Simulation summary

Q: What does LDA give for Nb2TaTi2HfN6 [Pmm2] (remark: doubtful: it includes the strain energy of another functional's geometry)?
A: The ΔE_mix vs. Pmm2 HfTi2Nb3N6 and Pmm2 HfTi2Ta3N6 is 7.455 meV per atom.

Q: What does PET-OMAD-S (machine-learned potential) give for NbTa2Ti2HfN6 [Pmm2] (remark: doubtful: the cell and its end members may not have kept one structure)?
A: The ΔE_mix vs. Pmm2 HfTi2Nb3N6 and Pmm2 HfTi2Ta3N6 is -2.657 meV per atom.